compound & space group & functional & result \\
\hline
AlBiIn$_4$P$_4$ & Imm2 & DFT-PBEsol & lowest q = 0 optical phonon frequency ν$_{opt}$ (minus sign if imaginary) 18.76 cm^-1; average κ$_L$ at room temperature 3.676 W/m-K; average κ$_L$ at room temperature (isotopically pure) 3.681 W/m-K \\
BBaSe$_3$ & P1 & SevenNet-0 (machine-learned potential) & lowest q = 0 optical phonon frequency ν$_{opt}$ (minus sign if imaginary) 29.29 cm^-1 \\
BaHgSb$_2$Sr & Cmc2$_1$ & DFT-r2SCAN & lowest q = 0 optical phonon frequency ν$_{opt}$ (minus sign if imaginary) 32.05 cm^-1 \\
CaCoH$_6$Li & F$\bar{4}$3m & DFT-PBEsol & lowest q = 0 optical phonon frequency ν$_{opt}$ (minus sign if imaginary) 198.2 cm^-1; mean high-frequency relative permittivity 4.584; polarization-averaged long-wavelength refractive index 2.141; birefringence (n$_e$ − n$_o$) 0.000 \\